crystal & space group & method & remark & result & experiment \\
\hline
rhombohedral Y$_3$VCo$_8$ & R3m, rhombohedral & r2SCAN meta-GGA & - & V/N 15.0 Å³/atom & - \\
Ba3GaO & Pm-3m & r2SCAN meta-GGA & the magnetic order is undecided & maximum on-site magnetic moment 0.32 μB; μ$_{0M}$ 0.05 T; modulus of the electron spin polarization P(E$_F$) 39 %; ferromagnetic stabilization energy relative to the lowest competing magnetic order 4 meV per magnetic atom & - \\
AgCdGaTe3 & C2221 & an optimally tuned hybrid (PBE-based, with a spin-orbit correction) & - & calculated band gap indirectness (E$_{dir}$ − E$_g$) from the optimally tuned hybrid 0.00 eV & - \\
orthorhombic PbZrO$_4$ & Cmmm, orthorhombic & HSE06 hybrid DFT & - & calculated E$_g$^dir 2.52 eV & - \\
NiAs-type nickel(II) telluride & P6$_3$/mmc, hexagonal & r2SCAN+rVV10 & - & ρ$_{calc}$ 8.59 g/cc; E$_{hull}$ (compound itself excluded from the hull) 35 meV/atom; E$_{coh}$ per atom 3.88 eV per atom; D(E$_F$) 0.65 per eV per atom & density = 8.5 g/cm³ (NiAs type, X-ray density, X-ray powder diffraction), cohesive energy = 660 kJ/mol (heats of formation) \\
CuCrSbO6 & P42nm & r2SCAN+U & - & E$_f$ -1.48 eV per atom & - \\
CaBiO3 & R3 & HSE06 hybrid DFT & - & calculated E$_g$^dir 3.06 eV & - \\
rhombohedral molybdenum(III) oxide (Mo$_2$O$_3$) & R$\bar{3}$c, rhombohedral & HSE06 hybrid DFT & - & E$_f$ -1.70 eV per atom & - \\